Calculated properties

| Formula | Symmetry | Method | Calculated band gap E_g [eV] |
|---|---|---|---|
| marcasite FeS2 | Pnnm | rVV10 | 1.0 |